Simulation summary

Within GGA-PBEsol, the sodium cobalt aluminum oxide Na₂CoAlO₄ (C2/m) is found to have an E_f of -2.01 eV/atom.
Within LAK, the mercury lead phosphide Hg₂PbP₂ (Cmcm) (remark: doubtful: it includes the strain energy of another functional's geometry) is found to have an E_f of 0.30 eV/atom.
HfPd4Te5Se5 (P3m1) was studied in LAK (remark: doubtful: it includes the strain energy of another functional's geometry), where its E_f equals -0.29 eV/atom.
TiMoCSi (R3m) was studied in LDA (remark: doubtful: it includes the strain energy of another functional's geometry), where its E_f equals -0.48 eV/atom.
the cobalt chromium fluoride CoCrF₄ (Cmmm) was studied in GGA-PBE, where its E_f equals -2.01 eV/atom.
Within PBE+U, the europium yttrium gallium silicide EuYGaSi₃ (Pnma) is found to have an E_f of -0.46 eV/atom.
Within rVV10, Cd2SSe (P4/nmm) is found to have an E_f of -0.56 eV/atom.
In3AlP3As (Pmmm) was studied in LDA, where its E_f equals -0.09 eV/atom.
Within PET-OMat-S (machine-learned potential), In2GaAlAs4 (I-4) is found to have an E_f of -0.31 eV/atom.
lanthanum niobate (P4̄m2) was studied in GGA-PBEsol, where its E_f equals -2.88 eV/atom.
the lithium fluoride Li₂F (P3̄m1) was studied in GGA-PBEsol, where its E_f equals -2.02 eV/atom.
Within GGA-PBEsol, Na2Li2SSe (R3m) is found to have an E_f of -1.11 eV/atom.
the scandium titanium aluminum oxide Sc₂TiAlO₆ (P4/mmm) was studied in GGA-PBEsol, where its E_f equals -2.89 eV/atom.
Within GGA-PBEsol, hexagonal InFeO3 (P63/mmc) (remark: doubtful: it includes the strain energy of another functional's geometry) is found to have an E_f of -1.37 eV/atom.
In₆PAs₅ (P3m1) was studied in MACE-MPA-0 (machine-learned potential), where its E_f equals -0.25 eV/atom.
Within GGA-PBE, Ga₄Al₂P₃N₃ (Pm) (remark: doubtful: it includes the strain energy of another functional's geometry) is found to have an E_f of -0.46 eV/atom.
the lutetium ruthenium silicide LuRu₃Si₂ (P6/mmm) was studied in SCAN (remark: doubtful: it includes the strain energy of another functional's geometry), where its E_f equals -0.67 eV/atom.
the Fe-Pd-Pt-Ni compound FePdPtNi (Pmmm) was studied in PET-OMat-S (machine-learned potential), where its E_f equals -0.15 eV/atom.
the sodium gold rhenium oxide NaAuRe₂O₈ (I4̄) was studied in GGA-PBEsol, where its E_f equals -1.42 eV/atom.
Mo3WSe8 (Imm2) was studied in LDA (remark: doubtful: it includes the strain energy of another functional's geometry), where its E_f equals -0.68 eV/atom.
the indium gallium oxide InGaO₃ (Cm) was studied in SevenNet-l3i5+D3(BJ) (machine-learned potential), where its E_f equals -1.69 eV/atom.
P₂OTe₂ (P4/nmm) was studied in MACE-MPA-0 (machine-learned potential), where its E_f equals 0.06 eV/atom.
Within GGA-PBEsol, RuCo2NiSi8 (Pmmm) is found to have an E_f of -0.50 eV/atom.
the Ir-Rh-Al compound IrRhAl₂ (P4/mmm) was studied in GGA-PBEsol, where its E_f equals -1.01 eV/atom.